DFT results

Calculations on MnAl2(010) surface [Fddd, No. 70] (9.8 Å slab) with r2SCAN meta-GGA (remark: doubtful) yield a specific surface energy of 1.56 J/m2.

With r2SCAN meta-GGA, we obtain for RhAuIn4 [P4/mmm] a lattice parameter a of 4.520 angstrom, a unit cell dimension c of 6.540 angstrom, a crystallographic density D_x of 9.435 g/cm³, a nearest-neighbor distance averaged over all atoms of 2.755 angstrom and a min. internuclear distance of 2.737 angstrom.